First-principles data

* InN(101̄0) clean surface, reaction GaCl3(g) → GaCl2* + Cl* (dissociative adsorption; GaCl2 goes to the In atom and Cl to the N atom) at two top atoms that face each other across a trough (bare In and bare N), 1.61 nm² supercell: RPBE//r2SCAN+rVV10 (remark: r2SCAN+rVV10 missed its lab check on barriers; a carrier lies partly on the slab's underside) activation barrier (from the adsorbed state) 2.01 eV, transition-state energy (relative to the separated reactants) -0.12 eV, reverse barrier 0.09 eV
* amorphous In-Ga-Zn-O (In:Ga:Zn = 3:1:1), O atom (bonded to 2 In and 2 Zn; 3.47 Å from the defect) at interstitial H (charge +1; as a hydroxyl; nearest metals In at 2.6 Å, In at 2.6 Å, In at 2.6 Å, Ga at 2.7 Å and In at 2.8 Å): r²SCAN (remark: such values missed their lab check; a learned potential made the glass; includes a lasting rearrangement of the glass) quadrupole coupling C_Q of ¹⁷O 1.95 MHz, field-gradient asymmetry η 0.30
* the reaction CH3CH2CHC* → CH3CHCHC* + H* on Al/Cu-terminated η2-CuAl(001) (axes b < c < a): rev-vdW-DF2 (remark: this method missed its lab check) activation barrier from the adsorbed reactant 1.07 eV
* aqueous-phase scission of the aluminum–oxygen bond in AlF₂(H₂O)-OAl(OH)₂(H₂O) (a molecular model for Al₂O₃) by H₂O₂ (whose oxygen–oxygen bond stays intact), explicit solvation by 3 further H2O, 1 mol dm⁻³ etchant, mechanism in which the metal first coordinates the new ligand: B3LYP-D4/C-PCM (remark: this method missed its lab check; the metal has fewer neighbors than in many solids, so may react far more easily than its film; the metal may hold too few waters; ωB97M-V's barriers on metals are below measured ones; forms with a further bridge, which can be much lower, were left out) Gibbs energy rise at 25 °C (between the two points that set ωB97M-V's barrier) 64.8 kJ/mol
* gaseous GeH(OMe)2, name: hydridodimethoxogermanium: G0W0@ωB97X-D3(BJ)//ωB97X-D3(BJ) (remark: not checked against measurements) binding energy of occupied level 13 (counted from the highest, with levels of like energy grouped) 16.0 eV, binding energy of occupied level 14 (counted from the highest, with levels of like energy grouped) 16.1 eV, binding energy of occupied level 15 (counted from the highest, with levels of like energy grouped) 17.9 eV, binding energy of occupied level 16 (counted from the highest, with levels of like energy grouped) 18.2 eV, binding energy of occupied level 17 (counted from the highest, with levels of like energy grouped) 22.3 eV, binding energy of occupied level 18 (counted from the highest, with levels of like energy grouped) 30.5 eV
* H/Si(100)-(2×1) at 1 ML coverage (one H on each dimerized Si), band of the umbrella of CH3 bonded to O (3 modes per cell) at the reacting site after the step Si-H* + Hf(OMe)4 → Si-Hf(OMe)3* + MeOH, 1.2 nm² surface cell: rev-vdW-DF2 (remark: not checked against measurements; the product may have lower forms) infrared intensity (per cell, field normal to the surface) 2.1 km/mol
* gas-phase protolysis MoH2Cp2 + CH3CH2OH → MoH(CH3CH2O)Cp2 + H2: PW6B95-D3(BJ)//ωB97X-D3(BJ) (remark: the same calculation in ωB97M-V missed its lab check on activation energies) activation enthalpy at 298 K (from separated reactants, singlet path) 219.1 kJ/mol
* a-Ga-Zn-O (cation ratio Ga:Zn = 1:5), Zn atom (with a share of the trapped electrons; neighbours O at 1.92 and 2.05 Å; nearest metal Zn at 2.41 Å; 1.84 Å from the defect) at an O vacancy holding one H (charge -1; as H on metal; the missing O was bonded to 4 Zn; nearest metals Zn at 1.6 Å, Zn at 1.8 Å, Zn at 1.8 Å, Zn at 2.5 Å and Zn at 3.4 Å): LAK ΔSCF on r2SCAN geometries (remark: not checked against measurements; a learned potential made the glass; metals trap two of the electrons, and in HSE06 such forms are almost never as stable as charge +1; without the cell's charged background, about 0.2 eV higher per unit of positive charge) core-level Zn 2p binding-energy shift (relative to its element's mean in the defect-free film) 0.16 eV
* C dangling bond (backed by three Si, a C adatom over a second-layer C) with added Cl near the interface of SiO2 on the polar faces of 4H-SiC, depth 0.4 Å from interface 1 into amorphous SiO₂, 4H-SiC Si face (0001): HSE06 (remark: one site in one model; the site was built around H, so may be tight; a lower structure may be missing; not checked against measurements) binding energy (positive if bound) relative to a free Cl atom (charge 0 before and after) 2.85 eV, binding energy (positive if bound) relative to a free Cl atom (Fermi level at mid-gap of 4H-SiC) 1.94 eV, binding energy (positive if bound) relative to a free Cl atom (Fermi level at the CBM of 4H-SiC) 2.85 eV
* zinc-blende CdTe (F-43m), K on Cd's site: HSE06 (remark: a lower state may be missing; a further charge may be stable; not checked against measurements) highest stable charge 1 e, lowest stable charge -1 e
* AlH(CH3)2 adsorbed on Al/Rh-terminated RhAl(110) precovered with 3.0 PF3 per nm², 1.01 nm² cell: RPBE//rev-vdW-DF2 (remark: the same calculation in rev-vdW-DF2 missed its lab check on clean surfaces) adsorption energy (negative if bound) -1.08 eV
* Ti5Si3 (P63/mcm), randomly placed Ti vacancies, 6.2 per 100 lattice sites, or 10% of the Ti sites, begun with parallel moments: LDA on PBEsol geometries (remark: relaxed without spin) density of states at the Fermi level 0.64 states/(eV atom)